Simulation summary

At the r2SCAN+rVV10 level, β-Ba2TiO4(001) with a cubic SrTiO3(100) overlayer, fit 2 shows an interfacial work of separation of 1.17 J m-2, a minimum distance across the interface d_min of 1.91 Å and a dipole potential step across the interface of 1.71 eV.